Relaxed structures from a DFT study of an As vacancy near the interface of Al2O3 on Ga-terminated GaAs(001)

They can include metastable forms and reference structures, such as a clean host or a free molecule. Learned potentials proposed many of the starting structures, and made any amorphous part.

A periodic cell (Al112As95Ga112H4O190, charge -3), relaxed in HSE06:
513
Lattice="11.3358 11.3358 0 -11.3358 11.3358 0 -0.0466 0.1965 31.2178" pbc="T T T"
Ga 8.657 8.695 0.149
O 1.71 4.071 0.228
Ga -2.671 8.691 0.154
Ga -8.773 8.826 0.224
Ga 2.573 8.818 0.218
Ga 8.167 14.074 0.247
O 1.739 15.421 0.239
Ga 0.137 11.249 0.315
Ga -11.21 11.252 0.319
Ga -3.181 14.091 0.263
Ga -5.546 16.843 0.321
Ga 5.807 16.84 0.329
Ga -6.086 11.814 0.486
Ga 5.264 11.801 0.459
Ga 2.85 2.908 0.972
Ga 2.869 14.233 0.957
As -1.522 4.287 1.378
As -1.525 15.631 1.382
As 1.255 7.149 1.46
As -4.262 7.265 1.491
As 7.064 7.264 1.485
As 1.255 18.49 1.467
As -1.439 10.046 1.736
As 9.887 10.046 1.735
As -7.243 10.058 1.7
As 4.102 10.054 1.69
As -9.999 12.667 1.916
As 1.348 12.667 1.908
As -4.382 12.801 1.873
As 6.961 12.788 1.858
As 4.371 15.769 1.948
As 4.359 4.442 1.952
Ga -2.869 5.733 2.923
Ga -2.875 17.076 2.923
Ga -0.121 2.963 2.994
Ga 2.686 5.848 3.038
Ga -5.727 8.607 2.996
Ga 5.61 8.608 3.003
Ga -0.114 14.299 2.983
Ga 2.693 17.176 3.026
Ga -0.034 8.525 3.056
Ga -0.04 19.865 3.056
Ga -2.889 11.377 3.187
Ga 8.445 11.375 3.192
Ga -8.552 11.346 3.303
Ga 2.795 11.345 3.296
Ga -5.645 14.303 3.334
Ga 5.704 14.292 3.325
As 1.326 4.346 4.446
As -1.478 7.113 4.445
As -7.171 7.224 4.445
As 1.329 15.683 4.437
As -1.485 18.456 4.444
As -1.494 1.556 4.502
As 4.164 7.227 4.458
As -4.336 9.955 4.522
As 7.001 9.954 4.531
As -1.489 12.894 4.495
As -4.195 4.422 4.563
As 1.334 9.915 4.58
As -7.136 12.844 4.616
As 4.212 12.838 4.613
As -4.203 15.768 4.567
As 1.322 21.254 4.582
Ga 2.728 2.942 5.948
Ga -0.065 5.736 5.921
Ga -5.742 5.799 5.887
Ga 5.595 5.806 5.905
Ga -2.889 8.531 5.906
Ga 8.452 8.536 5.921
Ga -0.072 11.431 5.907
Ga 11.254 11.427 5.921
Ga 2.74 14.284 5.933
Ga -0.06 17.082 5.906
Ga -2.861 2.94 5.987
Ga 2.797 8.574 5.992
Ga -5.711 11.406 5.983
Ga 5.635 11.41 5.998
Ga -2.855 14.285 5.975
Ga 2.792 19.904 5.974
As 4.191 4.36 7.318
As -4.323 7.166 7.348
As -1.478 9.989 7.307
As 9.853 9.995 7.326
As 1.346 12.832 7.34
As 4.195 15.702 7.308
As 1.358 18.488 7.345
As 1.331 1.495 7.357
As -1.447 4.334 7.387
As 1.359 7.143 7.356
As 7.015 7.173 7.364
As -7.147 10.002 7.376
As 4.206 9.998 7.393
As -4.29 12.852 7.352
As 7.052 12.85 7.375
As -1.445 15.685 7.373
Ga -2.866 11.417 8.746
Ga -0.09 2.877 8.824
Ga -2.911 5.733 8.779
Ga 2.789 5.748 8.781
Ga -5.719 8.595 8.786
Ga -0.052 8.593 8.766
Ga 5.644 8.61 8.827
Ga -8.588 11.403 8.794
Ga 2.779 11.429 8.788
Ga 8.465 11.409 8.794
Ga -5.737 14.265 8.758
Ga -0.05 14.251 8.783
Ga 5.598 14.28 8.764
Ga -2.888 17.091 8.788
Ga 2.795 17.101 8.763
Ga -0.045 19.933 8.774
As 1.386 15.672 10.148
As 1.366 4.313 10.157
As -7.156 7.207 10.193
As -1.485 7.17 10.163
As 4.199 7.172 10.194
As -4.276 10.02 10.161
As 1.371 9.992 10.203
As 7.066 10.02 10.218
As -7.142 12.825 10.161
As -1.467 12.817 10.187
As 4.212 12.84 10.172
As -4.308 15.654 10.189
As 7.019 15.666 10.206
As -1.479 18.533 10.175
As 1.335 21.347 10.24
As 9.847 12.798 10.253
Ga -0.012 17.122 11.542
Ga 2.731 2.862 11.575
Ga -0.061 5.728 11.561
Ga -5.725 5.8 11.597
Ga 5.636 5.773 11.613
Ga -2.876 8.604 11.597
Ga -5.69 11.428 11.582
Ga -0.027 11.435 11.628
Ga 5.696 11.505 11.645
Ga -2.902 14.214 11.62
Ga 2.793 14.265 11.567
Ga 2.806 8.584 11.66
Ga 8.548 8.667 11.68
Ga 8.307 14.131 11.68
Ga 2.769 19.936 11.677
Ga 11.187 11.324 11.755
As -1.478 4.273 12.914
As 4.164 4.29 12.914
As -1.409 15.659 12.914
As 1.348 7.105 13.012
As 7.05 7.218 12.986
As -4.345 7.275 13.02
As -1.424 9.972 13.027
As 4.295 10.004 12.99
As -7.079 10.061 13.029
As 1.41 12.86 13.016
As 4.165 15.72 12.959
As 1.345 1.498 13.053
As -4.317 12.8 13.075
As 1.337 18.484 13.058
As 7.105 12.679 13.232
As 9.695 10.117 13.259
Ga -2.865 5.76 14.225
Ga 5.559 14.244 14.291
Ga -2.791 17.118 14.274
Ga 2.723 5.582 14.388
Ga 2.916 11.456 14.383
Ga -5.83 14.265 14.407
Ga 0.011 14.344 14.408
Ga -0.095 19.968 14.434
Ga -0.158 2.88 14.466
Ga 0.023 8.58 14.471
Ga 5.734 8.668 14.533
Ga -2.859 11.336 14.464
Ga -8.473 11.492 14.46
Ga 2.81 17.086 14.456
Ga -5.742 8.673 14.574
As -4.39 4.487 15.603
As -4.267 15.711 15.569
As 4.193 6.998 15.658
As 9.7 12.624 15.665
As -1.357 12.805 15.741
As -1.477 7.067 15.771
As 1.659 9.907 15.771
As -9.794 9.967 15.783
As 1.273 4.292 15.934
As 4.067 13.032 15.884
As -1.454 18.386 15.872
As 4.043 18.626 15.874
As -7.217 12.991 16.004
As 1.401 15.68 15.956
As -4.186 10.002 16.068
Ga 6.916 9.836 16.404
Ga -2.72 3.151 16.657
Ga -2.985 14.189 16.871
Ga 0.295 11.494 16.968
Ga -11.192 11.559 16.952
Ga -5.644 6.013 17.081
Ga -5.641 17.034 17.059
Ga 5.612 11.733 17.199
Ga -5.474 11.771 17.229
Ga 0.121 6.014 17.328
Ga 2.854 8.164 17.29
Ga -2.943 8.142 17.369
Ga 0.215 17.331 17.35
Ga -3.093 19.382 17.443
Ga 2.427 14.029 17.529
Ga 2.308 2.726 17.572
Ga 2.676 19.997 17.685
O 1.065 7.625 17.846
O -4.574 7.377 17.928
O -4.219 13.088 17.868
O 6.638 7.054 17.989
H -6.34 15.979 18.04
O 0.978 19.019 17.96
O -10.092 12.586 18.17
O 1.332 12.581 18.178
H 5.07 16.452 18.196
O -2.751 3.726 18.394
O -0.222 10.512 18.445
O -2.466 14.996 18.422
O -0.162 21.716 18.421
O 6.193 13.14 18.478
O 4.176 8.281 18.617
O 4.543 11.035 18.645
O -6.984 8.474 18.701
O -6.489 11.316 18.725
O -1.668 8.105 18.783
O -0.207 5.089 18.906
Al 0.246 8.855 18.887
O -1.801 19.203 18.936
Al -0.185 20.019 18.857
O 2.697 3.902 18.989
O 2.925 15.086 18.984
O 0.059 16.391 18.956
O -8.993 10.059 19.181
O 1.973 9.87 19.422
Al 7.378 14.081 19.396
Al -5.363 7.83 19.546
Al -10.257 11.305 19.514
Al -3.682 13.746 19.473
Al 5.817 7.465 19.574
Al 1.061 11.396 19.592
Al -1.448 3.92 19.718
Al 3.743 9.64 19.714
Al -1.177 15.17 19.672
Al -7.316 9.862 19.801
Al 5.431 12.013 19.808
Al -7.086 15.429 20.034
Al 1.238 4.729 20.105
Al -6.09 12.227 20.144
O -4.792 15.049 20.064
Al 4.352 15.02 20.124
O 6.234 15.297 20.143
O 4.819 5.96 20.202
Al 1.505 16.069 20.16
O 0.194 3.148 20.306
O 1.753 6.552 20.297
O -3.803 7.104 20.322
O 7.01 11.633 20.329
O -4.376 12.147 20.348
O -2.097 13.608 20.281
O 8.886 13.702 20.304
O 2.014 17.928 20.323
O 0.437 14.487 20.405
O -3.939 18.073 20.399
O -6.122 6.424 20.482
Al -2.24 7.822 20.473
O 6.097 8.99 20.534
O -5.248 9.428 20.499
Al -2.408 18.881 20.604
O 0.073 19.98 20.639
O -0.074 8.564 20.65
O 10.801 11.322 20.727
O 4.49 13.321 20.677
O -7.013 13.658 20.682
Al -4.329 5.489 20.82
Al -3.965 16.392 20.845
O -2.441 4.95 20.86
O -0.373 11.322 20.85
O -2.144 16.182 20.894
Al 3.358 6.612 21.025
O -9.533 12.234 20.972
O 1.935 12.234 21.035
Al 3.6 18.221 21.014
O 3.709 8.336 21.137
O -2.545 9.465 21.09
O 4.334 10.756 21.107
O -7.575 8.638 21.213
O 8.771 9.203 21.174
Al 7.312 10.216 21.23
Al -3.961 10.572 21.23
O -7.05 11.138 21.202
O 3.209 15.892 21.234
O 2.971 4.644 21.269
Al 9.534 12.445 21.261
Al -1.544 12.495 21.41
Al 0.675 18.431 21.426
Al 0.485 7.02 21.464
Al 0.765 2.173 21.619
Al -0.894 9.839 21.628
Al -0.956 21.166 21.595
O 0.183 5.24 21.651
Al 3.56 12.212 21.678
Al 0.988 13.538 21.745
O 0.472 16.63 21.708
Al -8.014 12.605 21.808
O -1.348 18.402 22.05
O -1.45 7.156 22.073
Al 4.97 9.178 22.138
Al -6.312 9.381 22.261
O 8.615 11.437 22.291
O -2.736 11.636 22.276
Al -1.477 5.275 22.383
Al -1.206 16.564 22.409
O -0.713 1.855 22.538
O -4.569 16.462 22.529
O -4.572 5.333 22.58
O -0.52 13.202 22.676
O 2.069 2.725 22.768
O 3.501 6.472 22.916
O 6.461 10.195 22.871
O -4.848 10.406 22.871
O 2.106 14.192 22.917
O 3.546 17.946 22.872
Al 2.939 4.467 23.022
O 1.022 7.636 23.049
O 5.988 7.783 23.046
Al 2.954 15.854 23.007
O -5.323 7.961 23.056
O 1.084 19.043 23.052
O 6.64 13.483 23.222
O -2.388 3.876 23.332
Al 5.375 6.11 23.308
Al -5.971 6.263 23.307
O -4.651 13.433 23.294
O -0.601 20.998 23.337
O -0.578 9.711 23.362
O 3.996 12.108 23.384
O -2.273 15.182 23.354
O -7.406 12.259 23.466
Al -4.061 15.103 23.541
Al 7.158 15.178 23.476
O 3.684 9.352 23.567
O -7.599 9.461 23.649
O -6.744 15.657 23.613
O 4.616 15.766 23.584
Al 7.651 11.604 23.747
Al -0.711 7.605 23.84
Al 2.64 7.866 23.764
Al -3.678 11.717 23.781
Al -0.655 18.952 23.821
Al 2.677 19.293 23.801
Al -1.573 2.448 23.949
O -0.772 5.817 24.03
Al 7.068 8.829 24.071
Al -4.208 8.905 24.105
Al -1.461 13.791 24.052
O -0.644 17.153 24.051
Al 5.308 12.949 24.205
O -9.904 12.023 24.251
O 1.508 12.035 24.294
Al -6.018 12.965 24.278
Al 3.074 10.863 24.421
O 1.992 4.405 24.545
Al 0.389 10.692 24.5
Al -8.29 10.936 24.455
Al 0.345 21.991 24.473
Al 1.476 2.555 24.572
O 8.181 10.145 24.636
O -3.092 10.218 24.601
Al 1.556 13.956 24.639
O 2.048 15.852 24.602
O -2.577 7.832 24.694
O -2.547 19.111 24.686
O 8.72 12.705 24.823
O -0.238 3.061 24.913
O -2.574 12.751 24.881
O -9.588 9.725 25.036
O 1.755 9.699 25.034
O -0.161 14.428 25.025
O 5.276 6.234 25.072
O -6.076 6.322 25.066
O -4.93 11.85 25.235
O 6.382 11.833 25.17
O -4.528 15.527 25.169
O 6.755 15.544 25.154
Al -0.523 4.774 25.376
O 4.598 13.981 25.427
Al -6.351 15.769 25.404
Al 4.955 15.809 25.353
Al -0.432 16.15 25.43
O 2.306 7.161 25.464
Al -1.848 9.39 25.507
O -6.654 13.979 25.543
O 2.353 18.561 25.493
Al -1.872 20.686 25.496
O -0.328 8.167 25.581
O 6.063 8.918 25.615
O -5.226 8.977 25.644
O -0.308 19.505 25.579
O -0.728 10.785 25.848
O -0.762 22.099 25.824
O -7.371 11.413 25.935
O 3.974 11.378 25.905
Al 2.209 5.434 25.994
Al 2.262 16.843 26.048
Al 1.33 8.455 26.213
Al 1.332 19.821 26.23
O 1.99 2.287 26.347
O -1.983 5.113 26.337
Al -5.501 7.346 26.333
Al 5.83 7.297 26.323
Al 5.627 10.506 26.331
O -1.935 16.456 26.341
Al -5.711 10.542 26.371
Al -3.562 12.491 26.436
Al 7.761 12.483 26.383
O 2.023 13.643 26.395
Al -2.396 7.101 26.495
Al -2.379 18.415 26.494
O 3.719 4.849 26.639
Al 3.693 13.047 26.56
Al -7.664 13.075 26.597
Al -3.775 4.563 26.691
O 0.586 5.201 26.708
Al -3.739 15.901 26.716
O 3.775 16.218 26.658
O -4.02 6.505 26.801
O 0.64 16.591 26.778
O -4.007 17.822 26.803
O 7.899 14.109 27.027
O -2.46 8.912 27.103
O -3.428 14.117 27.065
O -2.468 20.221 27.1
Al 10.508 11.07 27.547
O -6.72 7.246 27.6
O 4.596 7.218 27.576
Al -0.814 11.084 27.573
O -4.677 11.502 27.629
O 6.655 11.483 27.578
O 2.073 9.004 27.747
Al 0.837 2.284 27.751
O 4.815 9.829 27.822
O -6.53 9.856 27.845
O -2.28 12.014 27.819
O 9.044 12.005 27.793
Al 0.853 13.634 27.778
O -5.305 15.862 27.796
O 6.059 15.859 27.824
O 2.074 20.358 27.764
O -0.683 3.141 27.97
O -1.412 6.903 27.986
O -10.666 11.88 28.011
O 0.681 11.893 28.035
O -0.669 14.498 28.012
O -1.405 18.239 27.999
Al -0.959 5.158 28.076
Al -0.933 16.509 28.101
Al 4.488 5.526 28.25
O -7.014 13.023 28.213
O 4.35 13.012 28.174
Al 4.527 16.88 28.267
Al -2.344 2.648 28.411
Al -7.601 8.55 28.391
Al 3.735 8.534 28.372
Al -2.331 13.997 28.443
O -0.335 9.696 28.523
O -0.345 21.029 28.512
Al 4.838 11.316 28.724
O -2.7 4.497 28.764
Al -1.681 8.537 28.756
Al -6.513 11.332 28.763
O -2.724 15.852 28.751
Al -1.69 19.87 28.755
Al -9.932 10.356 28.911
Al 1.423 10.351 28.905
O 1.835 2.825 29.097
O 3.029 5.353 29.122
O 1.861 14.173 29.117
O 3.055 16.706 29.125
Al 7.687 11.449 29.185
Al -3.653 11.457 29.22
Al -4.369 4.865 29.296
O -8.331 11.295 29.284
O 3.026 11.294 29.254
Al -4.403 16.197 29.282
Al -8.225 13.051 29.526
Al 3.145 13.053 29.497
O 0.089 5.337 29.557
O 0.105 16.683 29.584
O -5.629 6.045 29.738
O 5.671 6.032 29.728
O -2.926 9.843 29.718
O 8.408 9.837 29.704
Al 1.695 4.559 29.773
Al 1.721 15.912 29.785
O -3.052 13.187 29.889
O 8.281 13.176 29.865
O 3.505 8.476 30.049
O 6.003 11.45 30.049
O -7.827 8.48 30.067
O -5.341 11.46 30.083
H -0.568 0.966 30.405
H -0.571 12.297 30.408
O -1.558 7.717 30.457
O -1.56 19.056 30.464
O 1.188 10.153 30.691
O 1.166 21.481 30.696
O -4.441 15.565 30.917
O 6.911 15.563 30.926
O -7.418 13.308 31.046
O 3.939 13.301 31.024
Ga -0.482 6.246 31.12
Ga -0.479 17.596 31.135
